Mo((CH$_{3}$)$_{3}$CN)2Cl$_{2}$* -> Mo((CH$_{3}$)$_{3}$CN)2Cl* + Cl* on Mo(110) with 11.4×10¹⁴ Si cm⁻² preadsorbed (surface cell area 1.75 nm²) was studied in rev-vdW-DF2 (remark: this method missed its lab check on clean surfaces' barriers; the surface itself rearranges; an adsorbed state may be short-lived), where its activation barrier from the adsorbed reactant equals 0.30 eV.
I loss from SiIN(C(CH$_{3}$)(NCH$_{3}$))(CH$_{3}$)* to give SiN(C(CH$_{3}$)(NCH$_{3}$))(CH$_{3}$)* + I* on the Co/Si-terminated (110) facet of CoSi$_{2}$ was studied in rev-vdW-DF2 (remark: this method missed its lab check; the barrier may be too low, as DFT didn't follow the whole path), where its activation barrier from the adsorbed reactant equals 0.30 eV.
the dissociation of adsorbed RhCl(PF3)2 into adsorbed Rh(PF3)2 and Cl on O-precovered Rh(111) (10.2 O atoms per nm²) (simulation cell of 1.57 nm² in the surface plane) was studied in r²SCAN+rVV10//rev-vdW-DF2 (remark: the same calculation in rev-vdW-DF2 missed its lab check on clean surfaces' barriers; the barrier may be too high, as the path starts above the reactants' lowest state; the slab's lower magnetic state isn't used), where its activation barrier from the adsorbed reactant equals 0.80 eV, its energy of the transition state relative to the gas-phase reactant equals -2.12 eV and its energy of the transition state less that on the clean surface, both relative to the gas equals 1.54 eV.
the reaction CCHCHCCCHCHC* → CHCHCCCHCHC* + C* on Ir(100) was studied in optB88-vdW//rev-vdW-DF2 (remark: the same calculation in rev-vdW-DF2 missed its lab check), where its activation barrier from the adsorbed reactant equals 1.48 eV.
the reaction SiH3CH3* → SiH2CH3* + H* on Si-terminated tetragonal MoSi2(112) precovered with 1.8 C6H6 per nm² (1.65 nm² cell) was studied in optB88-vdW//rev-vdW-DF2 (remark: the same calculation in rev-vdW-DF2 missed its lab check on clean surfaces' barriers), where its activation barrier from the adsorbed reactant equals 0.64 eV.
Within r²SCAN+rVV10//rev-vdW-DF2, the surface reaction SiH$_{4}$* → SiH$_{3}$* + H* over Ru(0001) at a Me-amd coverage of 3.1 per nm² (1.59 nm² cell, Me-amd: N,N'-dimethylacetamidinate) (remark: the same calculation in rev-vdW-DF2 missed its lab check on clean surfaces' barriers; an adsorbed state may be short-lived; it may split as it lands) is found to have an activation barrier from the adsorbed reactant of 0.01 eV.
the reaction Al(Me-amd)(C2H5)* → Al(C2H5)* + Me-amd* on Al/Cu-terminated θ-CuAl2(101) (Me-amd: N,N'-dimethylacetamidinate) was studied in rev-vdW-DF2 (remark: this method missed its lab check; DFT didn't follow the whole path), where its activation barrier from the adsorbed reactant equals 0.69 eV.
Within RPBE//rev-vdW-DF2, the loss of one H atom from adsorbed CH$_{2}$ to the Al/Ru-terminated RuAl(110) surface, leaving CH* and H* is found to have an activation barrier from the adsorbed reactant of 0.24 eV.